DFT results

According to HSE06 hybrid DFT, the (1 0 0) W$_{7}$Mo$_{5}$ surface [C2/m] (6.7 Å film) (remark: doubtful: it includes the strain energy of another functional's geometry) has a surface formation energy of 3.62 J/m^2.
According to r2SCAN meta-GGA, the (1 1 0) HfNbIn surface [I4mm] (7.5 Å film) has a surface formation energy of 1.78 J/m^2.
According to DFT (PBEsol), Bi2AcLi2Rb (11-20) [#164] (7.3-Å-thick slab) has a surface formation energy of 0.58 J/m^2.
According to mBEEF, the (10-11) LaGa$_{2}$Si$_{2}$ surface [P-3m1] (13.0 Å film) (remark: doubtful: it includes the strain energy of another functional's geometry) has a surface formation energy of 0.95 J/m^2.
According to EAM (force field), the (0001) Co$_{3}$Al$_{4}$ surface [R-3m] (12.8 Å film) has a surface formation energy of 1.98 J/m^2.
At the r2SCAN+rVV10 level, the (1 1 0) TaIr surface [I4$_{1}$/amd] (9.6 Å film) shows a surface formation energy of 3.28 J/m^2.
According to r2SCAN+SOC, the (1 1 0) TaMo$_{10}$ surface [C2/m] (4.1 Å film) (remark: doubtful: it includes the strain energy of another functional's geometry) has a surface formation energy of 3.18 J/m^2.
According to r2SCAN+SOC, the (10-11) surface of TaPd3 [P63/mmc] (13.2 Å film) has a surface formation energy of 2.15 J/m^2.
According to r2SCAN+rVV10, the (001) surface of BeTlBr3 [C2/m] (16.3 Å film) has a surface formation energy of 0.14 J/m^2.
At the r2SCAN+D3(BJ)-ATM level, the (1 0 0) ordered GaP$_{0.4}$Sb$_{0.6}$ surface [Imm2] (8.3 Å film) shows a surface formation energy of 0.72 J/m^2.
At the DFT (PBEsol) level, the (1 0 0) MgLaAgSi$_{2}$ surface [I-4m2] (6.4 Å film) shows a surface formation energy of 1.35 J/m^2.
At the MACE-MPA-0 (machine-learned potential) level, the (1 1 0) ScTiNi$_{2}$ surface [P4/mmm] (8.5 Å film) shows a surface formation energy of 1.27 J/m^2.
According to r2SCAN meta-GGA, the (1 1 0) Ba$_{2}$SrMg surface [P4mm] (9.0 Å film) has a surface formation energy of 0.37 J/m^2.
At the PET-OMat-S (machine-learned potential) level, the (0 0 1) Ti$_{2}$NbSn surface [Cmcm] (7.1 Å film) shows a surface formation energy of 1.70 J/m^2.
According to r2SCAN+SOC, the (1 0 0) BaMg$_{2}$Si$_{2}$ surface [I4/mmm] (9.2 Å film) has a surface formation energy of 0.94 J/m^2.
At the r2SCAN meta-GGA level, the (0 0 1) BiAlO$_{3}$ surface [Pcca] (4.9 Å film) shows a surface formation energy of 1.10 J/m^2.
According to PET-OMat-S (machine-learned potential), the (110) surface of MnFeCoPd [P4mm] (7.7 Å film) has a surface formation energy of 1.76 J/m^2.
At the r2SCAN+rVV10 level, the (1 0 0) Cs$_{2}$NiCl$_{5}$ surface [I4mm] (18.0 Å film) (remark: doubtful: it includes the strain energy of another functional's geometry) shows a surface formation energy of 0.19 J/m^2.
At the r2SCAN meta-GGA level, the (1 0 1) Sc$_{4}$ZrAg surface [P4/mmm] (9.3 Å film) shows a surface formation energy of 1.46 J/m^2.
According to r2SCAN+D3(BJ)-ATM, the (0 0 1) ordered Ga$_{0.4}$Al$_{0.6}$N surface [C2/m] (9.2 Å film) has a surface formation energy of 2.36 J/m^2.
According to optB88-vdW, the (1 0 0) PdZrAs$_{2}$ surface [P4/nmm] (7.7 Å film) (remark: doubtful: it includes the strain energy of another functional's geometry) has a surface formation energy of 1.33 J/m^2.
At the HSE06 hybrid DFT level, the (110) surface of GaAlSb2 [I-42d] (8.7 Å film) shows a surface formation energy of 0.58 J/m^2.
According to PET-OMAD-S (machine-learned potential), the (11-20) surface of BaMoSbO6 [P312] (5.4 Å film) has a surface formation energy of 0.53 J/m^2.
At the HSE06 hybrid DFT level, the (1 1 0) VPd$_{2}$Zn surface [P4/mmm] (3.9 Å film) (remark: doubtful: it includes the strain energy of another functional's geometry) shows a surface formation energy of 1.77 J/m^2.
At the r2SCAN+rVV10 level, the (1 0 0) β-WB surface (4.7 Å film) shows a surface formation energy of 4.24 J/m^2.
According to DFT-LDA, the (1 0 0) Ag$_{5}$Cu$_{3}$ surface [C2/m] (4.5 Å film) (remark: doubtful: it includes the strain energy of another functional's geometry) has a surface formation energy of 1.71 J/m^2.
According to PET-MAD-S 1.6 (machine-learned potential), the (10-10) HfZr$_{2}$Ru$_{3}$ surface [P-3m1] (7.9 Å film) has a surface formation energy of 2.61 J/m^2.
According to DFT (PBEsol), the (11-20) Ge$_{2}$Te$_{3}$ surface [R-3m] (8.1 Å film) has a surface formation energy of 0.34 J/m^2.
At the DFT (PBEsol) level, the (1 0 0) Cs$_{3}$VO$_{2}$S$_{2}$ surface [Imm2] (9.8 Å film) (remark: doubtful: the cells may differ in a second way, such as a distortion that only some of them made, so their differences needn't come from the stated change) shows a surface formation energy of 0.15 J/m^2.
According to r2SCAN+D3(BJ), the (10-10) Ag$_{5}$Cu$_{4}$ surface [P31m] (16.5 Å film) has a surface formation energy of 1.56 J/m^2.
According to HSE06 hybrid DFT, the (0 1 0) TiNb$_{3}$Ga$_{2}$ surface [Cmmm] (13.0 Å film) (remark: doubtful: it includes the strain energy of another functional's geometry) has a surface formation energy of 1.78 J/m^2.
At the r2SCAN meta-GGA level, the (0 1 0) Ba$_{6}$NO$_{3}$F$_{2}$ surface [C2/m] (11.7 Å film) shows a surface formation energy of 0.41 J/m^2.